Simulation summary

formula; space group; case; method; mean electron mass [m_e]
ordered CuBr₀.₂₅Cl₀.₇₅; P-43m; -; GFN1-xTB (tight binding); 0.39
wurtzite aluminum nitride; P6₃mc; biaxially strained by +1% in the (0001) plane; r2SCAN+rVV10; 0.30